Calculated properties

Compound; Symmetry; Case; Theory; Remark; Result
CaCoGa4; Pmma; (001) facet, film thickness 20.3 Å; SG4; -; DOS near E_F (about ±0.2 eV) 0.438 states/eV per atom
CoNi3Cu2Al6; Amm2; Pb substituting for Al (next to 6 Al, 2 Cu and 6 Ni), 1 in 12; r2SCAN+rVV10+SOC; -; DOS near E_F (about ±0.4 eV) 0.357 states/eV per atom
HfTiVSe6; -; freestanding sheet; r2SCAN; -; "DOS near E_F (about ±0.4 eV) 0.324 states/eV per atom; spin polarization near E_F 65.72 %; largest atomic spin magnetic moment 1.458 μ_B"
Ba4P2S; I41/amd; -; AM05; -; "calculated largest E_g near the Fermi energy 1.171 eV; calculated energy separation between the highest filled and lowest empty states 1.171 eV"
RuRhCo; P3m1; Pd substituting for Rh, 1 in 9; r2SCAN; doubtful; total spin moment per cell 19.37 μ_B
Ti4FeNi; Cmmm; -; PET-OMat-S (machine-learned potential); -; cell volume per atom 14.4 Å3/atom
HgZn4S3Se2; Imm2; -; PBEsol; -; electron band mass 0.10 m_e
Hf2PbC; P63/mmc; (11-20) surface, 6.7 Å film; r2SCAN; -; electron work function 3.56 eV
Sr3InAlSi2; Imm2; -; PBEsol; -; DOS near E_F (about ±0.2 eV) 0.306 states/eV per atom
KNaCdPbS4; C2; -; PET-OMAD-S (machine-learned potential); -; cell volume per atom 27.4 Å3/atom
Sr2Au4InSn3; C222; -; PBEsol; -; DOS near E_F (about ±0.4 eV) 0.406 states/eV per atom
SrRhPdP2; I-4m2; lithium incorporated on the palladium sublattice, on 1 of 5 sublattice sites; r2SCAN; -; DOS near E_F (about ±0.4 eV) 0.533 states/eV per atom